{"compound": "orthorhombic NiPd14Te", "space_group": "Amm2", "method": "r2SCAN", "minimum Ni–Pd interatomic distance [angstrom]": 2.71, "minimum Pd–Te interatomic distance [angstrom]": 2.71, "closest Pd–Pd contact distance [angstrom]": 2.73}
{"compound": "monoclinic Ca6Cu3Ge5", "space_group": "Cm", "method": "r2SCAN", "minimum Cu–Ge interatomic distance [angstrom]": 2.52, "closest Ge–Ge contact distance [angstrom]": 2.55, "minimum Ca–Cu interatomic distance [angstrom]": 2.96, "minimum Ca–Ge interatomic distance [angstrom]": 3.00}
{"compound": "hexagonal CScSeY", "space_group": "P-6m2", "method": "r2SCAN", "minimum Sc–C interatomic distance [angstrom]": 2.42, "minimum Y–C interatomic distance [angstrom]": 2.49, "minimum Sc–Se interatomic distance [angstrom]": 2.79, "minimum Y–Se interatomic distance [angstrom]": 2.91}
{"compound": "Co4Ir", "space_group": "I4/m", "method": "r2SCAN", "closest Co–Co contact distance [angstrom]": 2.50, "minimum Co–Ir interatomic distance [angstrom]": 2.55}
{"compound": "orthorhombic AsHfTe", "space_group": "Immm", "method": "r2SCAN", "closest As–As contact distance [angstrom]": 2.62, "minimum Hf–As interatomic distance [angstrom]": 2.82, "minimum Hf–Te interatomic distance [angstrom]": 2.95}
{"compound": "rhombohedral As2Ni4Sr", "space_group": "R-3m", "method": "r2SCAN", "minimum Ni–As interatomic distance [angstrom]": 2.34, "minimum Sr–As interatomic distance [angstrom]": 3.12}
{"compound": "monoclinic Ca2Na2O6W", "space_group": "C2/m", "method": "r2SCAN", "minimum W–O interatomic distance [angstrom]": 1.93, "minimum Ca–O interatomic distance [angstrom]": 2.29, "minimum Na–O interatomic distance [angstrom]": 2.37}
{"compound": "KNaZnH4", "space_group": "P21/m", "method": "r2SCAN", "minimum Zn–H interatomic distance [angstrom]": 1.62, "minimum Na–H interatomic distance [angstrom]": 2.42, "minimum K–H interatomic distance [angstrom]": 2.65}
{"compound": "Na3Mn2CrTe6", "space_group": "C2/m", "method": "r²SCAN+rVV10", "minimum Cr–Te interatomic distance [angstrom]": 2.76, "minimum Mn–Te interatomic distance [angstrom]": 2.82, "minimum Na–Te interatomic distance [angstrom]": 3.17}
{"compound": "orthorhombic GaTa6W5", "space_group": "Immm", "method": "r2SCAN", "minimum Ta–W interatomic distance [angstrom]": 2.76, "minimum Ta–Ga interatomic distance [angstrom]": 2.81}
{"compound": "triclinic C20H16N14Ni", "space_group": "P-1", "method": "r²SCAN+rVV10", "minimum C–H interatomic distance [angstrom]": 1.08, "minimum C–N interatomic distance [angstrom]": 1.17, "closest N–N contact distance [angstrom]": 1.33, "minimum Ni–N interatomic distance [angstrom]": 2.02}
{"compound": "hexagonal GaN2SZr4", "space_group": "P-6m2", "method": "r2SCAN", "minimum Zr–N interatomic distance [angstrom]": 2.26, "minimum Zr–S interatomic distance [angstrom]": 2.65, "minimum Ga–Zr interatomic distance [angstrom]": 2.92}